First-principles data

MgSc2HfN4 [P2/m], +1% uniaxial strain along [100]; HSE06 hybrid DFT; calculated Eg^dir: 0.720 eV
Mg2LiInSe4 [Cm]; WC; calculated Eg^dir: 1.229 eV
Zn2SnSiP4 [I-4]; BLYP; calculated Eg^dir: 1.070 eV
Mg2SnSiN4 [I-42m], ε_[100] = -1.5%, uniaxial; HSE06 hybrid DFT; calculated Eg^dir: 3.212 eV
Cd2Mg2SeTe3 [P3m1], +1.5% shear deformation between [1-100] and [11-20]; DFT-LDA; calculated Eg^dir: 0.948 eV
BaAuBSe3 [C2/m], P = 6 GPa; DD-RSH-CAM; calculated Eg^dir: 1.400 eV
A-type Y2O3 [P-3m1]; WC; calculated Eg^dir: 4.395 eV; vs lab value: Y2O3 (cubic, Ia-3): band gap 5.6 eV
SrAlInSnO6 [R3], biaxially strained by +2% in the (11-20) plane; HSE06 hybrid DFT; calculated Eg^dir: 4.410 eV
RbVOBr3Cl [P1]; r2SCAN+rVV10; calculated Eg^dir: 1.161 eV
SiN2 [Pa-3], ε_[111] = +2%, uniaxial; M05; calculated Eg^dir: 7.746 eV
MgHg3ZnTe5 [R3m]; r2SCAN+D3(BJ)-ATM; calculated Eg^dir: 0.230 eV
PdTeO3 [P21/m]; rMGGAC; calculated Eg^dir: 1.312 eV
M-type LuTaO4 [C2/c], biaxially strained by -0.8% in the (001) plane; GGA-PBEsol; calculated Eg^dir: 4.048 eV
Cs5AgCl4 [I4/mmm], ε_[001] = +1.6%, uniaxial; PBEsol+D3(BJ); calculated Eg^dir: 1.234 eV
MgCdSeTe [R3m]; r2SCAN meta-GGA; calculated Eg^dir: 1.532 eV
LaCuS2 [P3m1], P = 3 GPa; r2SCANh; calculated Eg^dir: 2.881 eV